Formula; System; Method; Remark; log10 of the forward rate constant in s⁻¹ at 200 °C; log10 of the forward rate constant in s⁻¹ at 300 °C; log10 of the forward rate constant in s⁻¹ at 400 °C; log10(k_rev/s⁻¹) at 300 °C, per site at unit coverages
the reaction cyclo[CH(O)CHCHCHCH]* → (Cp)* + O* on Mo(111); -; harmonic transition-state theory on RPBE//rev-vdW-DF2; -; 7.4; 8.5; 9.2; -4.6
the reaction Ru(acac)2(CO)* → Ru(acac)2* + CO* on Ru(10-15); acac: acetylacetonate; harmonic transition-state theory on r2SCAN+rVV10//rev-vdW-DF2; the same calculation in rev-vdW-DF2 missed its lab check on barriers; 12.6; 12.6; 12.6; 9.1